Within DD-RSH-CAM with spin-orbit coupling, chalcopyrite BeSnAs2 is found to have a calculated VBM–CBM gap of 1.2 eV.